Within SevenNet-0 (machine-learned potential), WRh [P-6m2, hexagonal] is found to have an elastic constant C44 of 51.39 GPa, a Poisson's ratio (Hill average) of 0.421, a longitudinal speed of sound in a polycrystal of 4.860 km/s, a transverse speed of sound in a polycrystal of 1.797 km/s and an elastic Debye temperature of 244.7 K. Within PET-OMat-S (machine-learned potential), AlTaC2 [P6_3mc, hexagonal] is found to have an elastic constant C44 of 74.01 GPa. Within MACE-MPA-0+D3(BJ) (machine-learned potential), ordered In0.5Ga0.5S [R3m, rhombohedral] (at the lattice parameters of InGaSe2) is found to have an elastic constant C44 of 10.23 GPa and a Poisson's ratio (Hill average) of 0.141. Within PET-MAD-S 1.6 (machine-learned potential), WSe3 [P6/mmm, hexagonal] is found to have an elastic constant C44 of 6.49 GPa, a Poisson's ratio (Hill average) of 0.340, a longitudinal speed of sound in a polycrystal of 4.315 km/s, a transverse speed of sound in a polycrystal of 2.122 km/s and an elastic Debye temperature of 225.4 K. GeBi2In2Te7 [P-3m1, trigonal] was studied in rVV10, where its elastic constant C44 equals 11.50 GPa. Ga2AlP2Sb [P3m1, trigonal] (at the lattice parameters of Ga2AlAs2Sb) was studied in r2SCAN meta-GGA, where its elastic constant C44 equals 37.72 GPa, its Poisson's ratio (Hill average) equals 0.186, its longitudinal speed of sound in a polycrystal equals 5.236 km/s, its transverse speed of sound in a polycrystal equals 3.252 km/s and its elastic Debye temperature equals 365.9 K. ordered AlP0.5Sb0.5 [P-4m2, tetragonal] was studied in SevenNet-0 (machine-learned potential), where its elastic constant C44 equals 29.67 GPa, its Poisson's ratio (Hill average) equals 0.339, its Vickers hardness (empirical estimate) equals 3.705 GPa, its longitudinal speed of sound in a polycrystal equals 5.394 km/s, its transverse speed of sound in a polycrystal equals 2.662 km/s and its elastic Debye temperature equals 305.2 K. Within MACE-MPA-0 (machine-learned potential), MoAs [I41md] is found to have an elastic constant C44 of 86.46 GPa. Within PBE+D3(BJ), BiSbSeTe2 [R3m, rhombohedral] is found to have an elastic constant C44 of 31.71 GPa. Hf2AlC3 [P-3m1, trigonal] was studied in SevenNet-l3i5 (machine-learned potential), where its elastic constant C44 equals 92.20 GPa. Within DFT (PBE), B2 MgLi is found to have an elastic constant C44 of 28.58 GPa. Within DFT (PBE), HfNiGe [F-43m] is found to have an elastic constant C44 of 85.21 GPa. TaNbP2 [P-6] was studied in PET-OMat-S (machine-learned potential), where its elastic constant C44 equals 65.51 GPa. Within MACE-MPA-0 (machine-learned potential), ZrMoN2 [P-3m1, trigonal] is found to have an elastic constant C44 of 124.0 GPa, a Poisson's ratio (Hill average) of 0.323, a longitudinal speed of sound in a polycrystal of 7.329 km/s, a transverse speed of sound in a polycrystal of 3.748 km/s and an elastic Debye temperature of 555.4 K. ordered In1.5Ga0.5S3 [R3, rhombohedral] was studied in MACE-MPA-0 (machine-learned potential), where its elastic constant C44 equals 15.59 GPa, its Poisson's ratio (Hill average) equals 0.373, its longitudinal speed of sound in a polycrystal equals 4.747 km/s, its transverse speed of sound in a polycrystal equals 2.134 km/s and its elastic Debye temperature equals 257.1 K. SnSi4C5 [R3m] was studied in MACE-MPA-0+D3(BJ) (machine-learned potential), where its elastic constant C44 equals 102.4 GPa. WSiO4 [P-42_1m, tetragonal] was studied in CHGNet 0.3.0 (machine-learned potential), where its elastic constant C44 equals 60.00 GPa, its Poisson's ratio (Hill average) equals 0.343, its longitudinal speed of sound in a polycrystal equals 6.598 km/s, its transverse speed of sound in a polycrystal equals 3.227 km/s and its elastic Debye temperature equals 499.3 K. WCoGe [P3_112, trigonal] was studied in MACE-MPA-0 (machine-learned potential), where its elastic constant C44 equals 42.45 GPa, its Poisson's ratio (Hill average) equals 0.448, its longitudinal speed of sound in a polycrystal equals 4.575 km/s, its transverse speed of sound in a polycrystal equals 1.408 km/s and its elastic Debye temperature equals 201.2 K. ordered Ge1.5Si1.5N4 [R3, rhombohedral] was studied in PET-OMat-S (machine-learned potential), where its elastic constant C44 equals 108.4 GPa. Within PET-MAD-S 1.6 (machine-learned potential), InAl2P3 [P3m1, trigonal] (at the lattice parameters of InAl2As3) is found to have an elastic constant C44 of 34.13 GPa. Within MEAM (force field), Fe4Co3Ni [P4/mmm, tetragonal] is found to have an elastic constant C44 of 144.9 GPa. Within MACE-MPA-0 (machine-learned potential), Mg2SSe [P-4m2] is found to have an elastic constant C44 of 26.60 GPa, a Poisson's ratio (Hill average) of 0.343, a longitudinal speed of sound in a polycrystal of 5.415 km/s, a transverse speed of sound in a polycrystal of 2.647 km/s and an elastic Debye temperature of 301.8 K. body-centered cubic Na was studied in DFT (PBEsol), where its elastic constant C44 equals 6.32 GPa and its Poisson's ratio (Hill average) equals 0.344. In the lab, it shows a C44 of 4.19 GPa (single crystal, 299 K, adiabatic) and a Poisson's ratio of 0.34 (bcc, 298 K). wurtzite HgTe [P6_3mc, hexagonal] (at the lattice parameters of CdTe) was studied in DFT (PBEsol) (remark: doubtful), where its elastic constant C44 equals 11.05 GPa, its Poisson's ratio (Hill average) equals 0.369, its longitudinal speed of sound in a polycrystal equals 2.768 km/s, its transverse speed of sound in a polycrystal equals 1.259 km/s and its elastic Debye temperature equals 130.2 K. As measured, unstrained HgTe (F-43m) has a Poisson's ratio of 0.35 (290 K, Hill average from single-crystal stiffnesses) and a longitudinal speed of sound of 2.76 km/s (298 K). As measured, unstrained HgTe (zincblende, F-43m) has a Debye temperature of 143 K (T → 0 limit, from elastic constants, ultrasonic pulse superposition).